Calculated properties

compound	symmetry	theory	Re(ε) at 633 nm	imaginary relative permittivity (2nk) at 633 nm
Sc2MgPd4In	P4/mmm	r2SCAN meta-GGA	-1.9	6.7
Fe6ZnGe	P-6m2	r2SCAN meta-GGA	-2.0	22
La4Te2S3	Cmce	r2SCAN+rVV10	5.8	1.9
LaCo2Ga9	P6/mmm	r2SCAN meta-GGA	2.1	36
Zr4Co7Ge6	Im-3m	r2SCAN meta-GGA	9.0	27
Hf3FeRu4	P4/mmm	r2SCAN meta-GGA	9.4	27
Pt7GaGe2Bi2	I4/mmm	r2SCAN meta-GGA	0.18	23
CsCl-type EuCd	-	r2SCAN meta-GGA	-1.8	9.5